formula, case, functional, remark, h_W above the clean-surface top atomic plane [Å], displacement Δr of W from its nominal lattice site [Å], minimum W–Si interatomic distance [Å], minimum W–Ti interatomic distance [Å], partial charge on W from Bader analysis [e], max. host atom displacement [Å]
W in place of one Si atom 5.4 Å below the Si-terminated C49-TiSi2(021) surface, axes a < c < b, rev-vdW-DF2, the real surface would probably be partly covered by its own adatoms, -5.68, 0.60, 2.60, 2.63, -0.25, 0.31